First-principles data

formula; measured; method; remark; result
film of fcc Au(100) on orthorhombic BaCO3(101), fit 2; -; r2SCAN+rVV10 with HSE06 band edges; this method failed a lab check: a barrier's change between two metals on one substrate; "electron Schottky barrier 3.61 eV; hole Schottky barrier 2.66 eV"
film of face-centered cubic Ag(111) on rhombohedral ZnGeO3(0001); -; r2SCAN+rVV10 with HSE06 band edges; this method failed a lab check: a barrier's change between two metals on one substrate; "electron Schottky barrier 1.31 eV; hole Schottky barrier 3.15 eV"
film of fcc Pt(111) on orthorhombic SrV2O6(100); -; r2SCAN+rVV10 with HSE06 band edges; this method failed a lab check: a barrier's change between two metals on one substrate; "electron Schottky barrier 0.488 eV; hole Schottky barrier 3.72 eV"
Ti/AlSb(110) Schottky contact; Ti on AlSb: Schottky barrier for holes 0.53 eV (p-type); r2SCAN with HSE06 band edges; "this method failed a lab check: a barrier's change between two contacts on one III–V crystal; this method failed a lab check: a barrier's change between two nitrides or other such compounds on Si or Ge"; "electron Schottky barrier 0.694 eV; hole Schottky barrier 0.877 eV"
film of cubic Ca(100) on orthorhombic InVO4(011); -; r2SCAN+rVV10 with HSE06 band edges; this method failed a lab check: a barrier's change between two metals on one substrate; "electron Schottky barrier 0.488 eV; hole Schottky barrier 4.16 eV"
Ca/ZnS(110) Schottky contact; -; r2SCAN with HSE06 band edges; "this method failed a lab check: a barrier's change between two contacts on one III–V crystal; this method failed a lab check: a barrier's change between two nitrides or other such compounds on Si or Ge"; "electron Schottky barrier 0.725 eV; hole Schottky barrier 2.63 eV"
film of hexagonal LaZn5(10-10) on orthorhombic CaTiO3(010); -; r2SCAN+rVV10 with HSE06 band edges; this method failed a lab check: a barrier's change between two metals on one substrate; "electron Schottky barrier 0.192 eV; hole Schottky barrier 3.73 eV"
Ag/CdS(10-10) Schottky contact; Ag on CdS: Schottky barrier for electrons 0.56 eV (300 K); r2SCAN with HSE06 band edges; "this method failed a lab check: a barrier's change between two contacts on one III–V crystal; this method failed a lab check: a barrier's change between two nitrides or other such compounds on Si or Ge"; "electron Schottky barrier 0.566 eV; hole Schottky barrier 1.60 eV"
TiN(110)/monolayer SnS; -; r2SCAN+rVV10 with HSE06 band edges; "the sheet didn't stay whole; this method failed a lab check: a barrier's change between two contacts, against spectra"; "electron Schottky barrier 1.25 eV; hole Schottky barrier 0.889 eV"
Pnma PtSi(100) on I-42m Zr3GeO8(101); -; r2SCAN+rVV10 with HSE06 band edges; this method failed a lab check: a barrier's change between two metals on one substrate; "electron Schottky barrier 1.96 eV; hole Schottky barrier 3.75 eV"
film of Rh(111) on LaScO3(010) (orthorhombic perovskite structure); -; r2SCAN+rVV10 with HSE06 band edges; -; electron Schottky barrier 3.49 eV
film of fcc Au(100) on cubic BaSe(100); -; r2SCAN+rVV10 with HSE06 band edges; this method failed a lab check: a barrier's change between two metals on one substrate; "electron Schottky barrier 0.958 eV; hole Schottky barrier 1.71 eV"